Calculated properties

When Mg₃Au₁₃ (space group P4mm) is calculated with r²SCAN, the ε′(633 nm) is -14 and the imaginary part of the dielectric constant at a wavelength of 633 nm is 5.3.

We ran r²SCAN on Ag₃ScSb₃Se₈ (space group R3̄m) and found that its computed band gap Eg is 0.00 eV.

We ran r²SCAN on FePtAu₂ (space group P4mm) and found that its on-site magnetic moment m_Fe is 3.30 Bohr magnetons and its on-site magnetic moment m_Pt is 0.32 Bohr magnetons.

We ran HSE on Tl₂PaNpO₆ (space group I4/mmm) and found that its computed smallest direct gap is 3.12 eV.